DFT results

| Crystal | Space group | System | Theory | Result | expt. |
|---|---|---|---|---|---|
| Si | No. 2 | substitutional P (site 1 of 4), site fraction 1/32 | PBEsol | unit-cell edge length a 3.891 angstrom; unit-cell parameter b 6.270 angstrom; c-axis length 7.090 angstrom; mean dopant–neighbour distance over the 4 closest atoms 2.335 angstrom; volume change per atom -0.697 % | - |
| MgZn7O8 | P3m1 | - | PBEsol | unit-cell edge length a 3.238 angstrom; c-axis length 20.78 angstrom | - |
| B₃Sb₂As | No. 44 | - | r2SCAN | unit-cell edge length a 3.606 angstrom; unit-cell parameter b 10.82 angstrom; c-axis length 5.107 angstrom; theoretical density 5.849 g/cm3; mean NN distance 2.143 angstrom; min. internuclear distance 2.071 angstrom | - |
| ordered Ta₀.₅Nb₀.₅Co₃ | No. 123 | Ti-on-Ta substitution, site fraction 1/4 | PBE | unit-cell edge length a 3.625 angstrom; c-axis length 7.246 angstrom; mean dopant–neighbour distance over the 12 closest atoms 2.548 angstrom; volume change per atom -0.598 % | - |
| ordered Sc₀.₇₅Al₀.₂₅N | No. 65 | O-on-N substitution (next to 1 Al and 5 Sc), site fraction 1/16 | PBEsol | unit-cell edge length a 6.158 angstrom; unit-cell parameter b 8.838 angstrom; c-axis length 3.087 angstrom; mean dopant–neighbour distance over the 6 closest atoms 2.239 angstrom; volume change per atom -0.290 % | - |
| Ta2NbC2Si | I4mm | - | PBE | unit-cell edge length a 3.091 angstrom; c-axis length 17.76 angstrom | - |
| Ga₂AlN₃ | No. 8 | - | r2SCAN | unit-cell edge length a 11.62 angstrom; unit-cell parameter b 3.157 angstrom; c-axis length 7.491 angstrom | - |
| Ga₅AlP₃As₃ | No. 6 | Te-on-As substitution (site 2 of 3), site fraction 1/6 | r2SCAN | unit-cell edge length a 6.912 angstrom; unit-cell parameter b 3.966 angstrom; c-axis length 9.691 angstrom; mean dopant–neighbour distance over the 4 closest atoms 2.676 angstrom; volume change per atom 2.963 % | - |
| Sn₂PtS₄Se₂ | No. 156 | - | PBE+D3(BJ) | unit-cell edge length a 3.697 angstrom; c-axis length 16.52 angstrom | - |
| ordered TiSi₀.₈₇₅Ge₀.₁₂₅ | No. 12 | - | PBEsol | unit-cell edge length a 8.322 angstrom; unit-cell parameter b 7.246 angstrom; c-axis length 7.582 angstrom | - |
| PbSn₂O₃ | No. 11 | Bi-on-Sn substitution (site 2 of 2), site fraction 1/8 | PBE+D3(BJ) | unit-cell edge length a 4.745 angstrom; unit-cell parameter b 3.905 angstrom; c-axis length 11.70 angstrom; mean dopant–neighbour distance over the 4 closest atoms 2.265 angstrom; volume change per atom -2.022 % | - |
| ordered Ge₀.₇₅Si₀.₂₅O₂ | No. 5 | - | PBE | unit-cell edge length a 7.205 angstrom; unit-cell parameter b 7.196 angstrom; c-axis length 7.203 angstrom | - |
| NiZrF6 | Fm-3m | In substituting for Ni, 1 in 4 | PBE | unit-cell edge length a 8.119 angstrom; mean dopant–neighbour distance over the 6 closest atoms 2.096 angstrom; volume change per atom 1.572 % | - |
| WRuP₂ | No. 31 | - | PBEsol | unit-cell edge length a 3.037 angstrom; unit-cell parameter b 5.799 angstrom; c-axis length 6.219 angstrom; theoretical density 10.52 g/cm3; mean NN distance 2.429 angstrom; min. internuclear distance 2.420 angstrom | - |
| LuScSbBi | No. 160 | - | PBE | unit-cell edge length a 4.283 angstrom; c-axis length 21.02 angstrom; theoretical density 8.215 g/cm3; mean NN distance 2.998 angstrom; min. internuclear distance 2.967 angstrom | - |
| HfSe2 | P63/mmc | - | PBE+D3(BJ) | unit-cell edge length a 3.636 angstrom; c-axis length 12.71 angstrom; theoretical density 7.675 g/cm3; mean NN distance 2.688 angstrom; average layer spacing d_avg 6.357 angstrom | HfSe2 (P-3m1): density 7.46 g/cm³ |
| Au₂CuSn₃ | No. 194 | - | PBEsol | unit-cell edge length a 4.260 angstrom; c-axis length 16.09 angstrom | - |
| CsBi₂ | No. 227 | Pb-on-Bi substitution, site fraction 1/16 | PBEsol | unit-cell edge length a 9.620 angstrom; mean dopant–neighbour distance over the 6 closest atoms 3.384 angstrom; volume change per atom -0.038 % | - |
| TaNbC2 | P3m1 | Pb substituting for Ta, 1 in 9 | PBEsol | unit-cell edge length a 3.050 angstrom; c-axis length 5.742 angstrom; mean dopant–neighbour distance over the 6 closest atoms 2.501 angstrom; volume change per atom 1.965 % | - |
| YF₃ | No. 221 | Mn-on-Y substitution, site fraction 1/8 | r2SCAN | unit-cell edge length a 4.296 angstrom; mean dopant–neighbour distance over the 6 closest atoms 1.998 angstrom; volume change per atom -3.697 % | - |
| TbLaCo₄ | No. 216 | Sr-on-Tb substitution, site fraction 1/4 | PBEsol | unit-cell edge length a 7.091 angstrom; mean dopant–neighbour distance over the 16 closest atoms 3.027 angstrom; volume change per atom 1.861 % | - |
| Ga4TeSe2S | P3m1 | - | PBE+D3(BJ) | unit-cell edge length a 3.813 angstrom; c-axis length 15.90 angstrom; theoretical density 4.949 g/cm3; mean NN distance 2.467 angstrom; mean interatomic distance between selenium and its 3 nearest neighbouring atoms 2.487 angstrom; mean interatomic distance between sulfur and its 3 nearest neighbouring atoms 2.412 angstrom | - |
| MnP-type NiGe | - | Fe-on-Ni substitution, dopant: Fe, 6.25% | PBEsol | unit-cell edge length a 5.329 angstrom; unit-cell parameter b 3.397 angstrom; c-axis length 5.780 angstrom; mean dopant–neighbour distance over the 10 closest atoms 2.532 angstrom; volume change per atom -0.203 % | - |
| InAlO₃ | No. 155 | Ti-on-Al substitution, site fraction 1/8 | PBE | unit-cell edge length a 5.273 angstrom; c-axis length 13.83 angstrom; mean dopant–neighbour distance over the 6 closest atoms 2.039 angstrom; volume change per atom 1.731 % | - |
| ordered SnS₁.₅Se₀.₅ | No. 44 | P-on-Se substitution, site fraction 1/4 | PBE | unit-cell edge length a 7.333 angstrom; unit-cell parameter b 7.658 angstrom; c-axis length 10.75 angstrom; mean dopant–neighbour distance over the 3 closest atoms 2.622 angstrom; volume change per atom -0.861 % | - |
| Bi5SbSeTe8 | - | sheet | PBEsol | unit-cell edge length a 4.298 angstrom; unit-cell parameter b 11.40 angstrom; vertical height h between the lowest and highest atoms 7.478 angstrom | - |
| SrPbTi2O6 | I4mm | Hf substituting for Ti, 1 in 6 | PBE | unit-cell edge length a 5.599 angstrom; c-axis length 8.304 angstrom; mean dopant–neighbour distance over the 5 closest atoms 2.040 angstrom; volume change per atom 1.258 % | - |
| PbSnSe2 | R-3m | - | PBE | unit-cell edge length a 4.310 angstrom; c-axis length 21.55 angstrom | - |
| ZrCS | No. 12 | - | PBE | unit-cell edge length a 8.039 angstrom; unit-cell parameter b 3.595 angstrom; c-axis length 6.762 angstrom; theoretical density 4.907 g/cm3; mean NN distance 1.918 angstrom; cell angle beta (conventional cell) 110.4 deg | - |
| ordered Mg₀.₈Zn₀.₂O | No. 71 | - | PBEsol | unit-cell edge length a 2.989 angstrom; unit-cell parameter b 4.221 angstrom; c-axis length 14.93 angstrom | - |
| Fe2SnGe | P-6m2 | - | PBEsol | unit-cell edge length a 5.057 angstrom; c-axis length 8.362 angstrom; theoretical density 8.152 g/cm3; mean NN distance 2.488 angstrom; mean interatomic distance between germanium and its 6 nearest neighbouring atoms 2.523 angstrom | - |
| stannite Cu₂ZnSnSe₄ | - | I-on-Se substitution, site fraction 1/20 | PBE | unit-cell edge length a 5.812 angstrom; c-axis length 11.57 angstrom; mean dopant–neighbour distance over the 4 closest atoms 2.836 angstrom; volume change per atom 1.910 % | - |